Simulation summary

crystal, symmetry, system, theory, result, lab value
Ba4AgTa3O12, Im-3m, -, DFT (r2SCAN), average volume per atom 14.6 Å³ per atom, -
Ca2MgPN, P4/mmm, -, DFT (r2SCAN), Mg NQCC (absolute value) 30.1 MHz; highest-frequency Mg NQR line 9.02 MHz; principal EFG component Vzz at the P site -4.89 ×10²¹ V/m²; phosphorus electric field gradient (EFG) asymmetry parameter 0.00; principal EFG component Vzz at the N site 3.57 ×10²¹ V/m²; nitrogen electric field gradient (EFG) asymmetry parameter 0.00, -
NaRh₂O₄, "Pnma, No. 62", -, DFT (r2SCAN), D(EF) 0.18 per eV per atom, -
Y₅Pd₂Bi, "I4/mcm, No. 140", -, DFT (r2SCAN), absorptive part of the interband relative permittivity at 3 eV 9.3; absorptive part of the interband relative permittivity at 5 eV 7.8, -
Ra₂CrF₆, "Cmce, No. 64", -, r2SCAN+U, site-projected magnetic moment of Cr 3.06 μ_B, -
MgPd₂Cu, "Fm3̄m, No. 225", -, DFT (r2SCAN), R(450 nm) 53 %; R(550 nm) 59 %; R(633 nm) 65 %; R(650 nm) 66 %, -
Ca3SbO6, R-3, 121Sb Mössbauer spectrum, DFT (r2SCAN), average Mössbauer isomer shift (IS) referenced to InSb 8.32 mm/s, -
Rb₃H₂I₃, "P1̄, No. 2", -, r2SCAN+rVV10, principal EFG component Vzz at the H site 2.94 ×10²¹ V/m²; hydrogen electric field gradient (EFG) asymmetry parameter 0.06; H NQCC (absolute value) 0.203 MHz; highest-frequency H NQR line 0.155 MHz, -
Fe₂OF₂, "C2/c, No. 15", -, r2SCAN+U, single-crystal elastic constant C46 0.0 GPa, -
Sc₅TaC₄, "C2/m, No. 12", -, DFT (r2SCAN), absorptive part of the interband relative permittivity at 0.5 eV 33; absorptive part of the interband relative permittivity at 0.75 eV 26; absorptive part of the interband relative permittivity at 1 eV 19; absorptive part of the interband relative permittivity at 1.25 eV 19; absorptive part of the interband relative permittivity at 1.5 eV 21; absorptive part of the interband relative permittivity at 2 eV 14, -
La₂Cu₃Ga, "Fmmm, No. 69", -, DFT (r2SCAN), average atomic basin volume of lanthanum from Bader analysis 23.2 Å³; average atomic basin volume of copper from Bader analysis 20.1 Å³; average atomic basin volume of gallium from Bader analysis 23.1 Å³, -
Ti2PdZn3, Fmmm, -, DFT (r2SCAN), D(EF) 0.69 per eV per atom, -
LiCuPdCl₆, "P4₂nm, No. 102", -, hybrid DFT (HSE06), theoretical band gap 1.51 eV, -
Tl₂MnCl₆, "Fm3̄m, No. 225", -, r2SCAN+U+rVV10, VB1–VB2 splitting in the spin channel of the VBM 0.00 eV, -
La₂Y₂CSb₂, "I4/mmm, No. 139", -, r2SCAN+rVV10, wavelength of the reflectance dip 700 nm; dip reflectivity R_dip 29 %, -
Bi₄(BO₃)₄(O₂), "P1̄, No. 2", -, r2SCAN shifted to the HSE06 gap, "direct-transition absorption onset at α = 1 × 10⁴ cm⁻¹ 2.97 eV; theoretical optical absorption onset relative to Eg 0.12 eV; direct-transition absorption onset at α = 10 × 10⁴ cm⁻¹ 5.64 eV; linear absorption coefficient (direct transitions, 589 nm) 0.00 per μm; ideal solar cell efficiency η (thickness L = 0.5 μm, direct absorption) 3.8 %", -
Co4Cu, I4/m, -, DFT (r2SCAN), number of electrons in occupied 3d states per Co atom 7.8; mean energy of the filled cobalt 3d states measured from the Fermi level -2.90 eV; number of electrons in occupied 3d states per Cu atom 9.7; mean energy of the filled copper 3d states measured from the Fermi level -3.53 eV, -
Cu₁₀Zn, "C2/m, No. 12", -, DFT (r2SCAN), CIELAB lightness L* 86; CIELAB a* 2; b* coordinate in CIELAB colour space 10; colour coordinate C* (CIELAB) 10, -
Na₂SrV₃O₉, "P2₁/c, No. 14", -, hybrid DFT (HSE06), theoretical minimum vertical gap between the valence and conduction bands 3.49 eV, -
Au₂Zn₂Sn, "P4/mbm, No. 127", -, DFT (r2SCAN), real part of the dielectric function at 633 nm -32; imaginary part of the dielectric function at 633 nm 21, -
ScRuAl4, Pmma, -, DFT (r2SCAN), Drude plasma energy ħΩ_p 3.85 eV; RMS Fermi velocity 5.56 ×10⁵ m/s; ρ0 × λ 19.3 ×10⁻¹⁶ Ω m²; lowest plasma frequency ωp 3.33 eV; Drude plasma energy (maximum over directions) 4.40 eV; ρλ product along the best axis 15.2 ×10⁻¹⁶ Ω m², -
CsRbMoS₄, "P2₁/m, No. 11", -, r2SCAN+rVV10, principal EFG component Vzz at the Cs site 2.41 ×10²¹ V/m²; cesium electric field gradient (EFG) asymmetry parameter 0.82; Cs NQCC (absolute value) 0.200 MHz; highest-frequency Cs NQR line 0.040 MHz; principal EFG component Vzz at the Rb site 2.74 ×10²¹ V/m²; rubidium electric field gradient (EFG) asymmetry parameter 0.98, -
CePt2GeSi, P4/nmm, -, DFT (r2SCAN), worst-axis resistivity scaling figure of merit ρ0 × λ 40.4 ×10⁻¹⁶ Ω m², -
Tl₃PaS₄, "Cmmm, No. 65", -, r2SCAN+rVV10, energy above the ground-state hull 0.0 meV/atom; cohesive energy 4.32 eV/atom; theoretical density 7.17 g/cm^3; spin-orbit-corrected formation energy per atom -0.988 eV/atom, -
CaRuIn₄, "Pmma, No. 51", -, DFT (r2SCAN), average interband dielectric loss factor ε″ over the 800–2500 nm band 22, -
CuInSn, "P2₁/m, No. 11", -, DFT (r2SCAN), total DOS at the Fermi energy calculated with SOC 0.28 per eV per atom, -
La2Pt8Sb, Amm2, -, DFT (r2SCAN), average atomic basin volume of lanthanum from Bader analysis 20.6 Å³; average atomic basin volume of platinum from Bader analysis 19.8 Å³; average atomic basin volume of antimony from Bader analysis 19.2 Å³, -
high-temperature clinoenstatite (MgSiO₃), "C2/c, No. 15", -, r2SCAN shifted to the HSE06 gap, refractive index at 25° from [001] at a wavelength of 589 nm 1.61; RI at 589 nm (along b) 1.62; principal refractive index at 589 nm (48° from a) 1.63, "MgSiO3 (clinoenstatite, P21/c): refractive index = 1.654 (at 589 nm)"
C₁₆H₁₅NO₄S, "P1̄, No. 2", -, r2SCAN+rVV10, S NQCC (absolute value) 31.5 MHz; highest-frequency S NQR line 16.0 MHz, -
Zr₂VTe₄, "C2/m, No. 12", -, r2SCAN+rVV10, orbital-resolved DOS at EF for Zr 4d (eV⁻¹ per Zr atom) 0.85; orbital-resolved DOS at EF for V 3d (eV⁻¹ per V atom) 0.36; orbital-resolved DOS at EF for Te 5s (eV⁻¹ per Te atom) 0.005; orbital-resolved DOS at EF for Te 5p (eV⁻¹ per Te atom) 0.096, -
BaMg3Al, P21/m, -, DFT (r2SCAN), energy width ΔE of the hyperbolic window 0.00 eV; average interband dielectric loss factor ε″ over the 800–2500 nm band 36, -
Hf8Bi, I4/mmm, -, DFT (r2SCAN), D(EF) 0.80 per eV per atom, -